First-principles data

AM05+SOC gives NaGaSe2 (No. 122) (remark: doubtful: it includes the strain energy of another functional's geometry) an energy of formation of -0.84 eV/atom.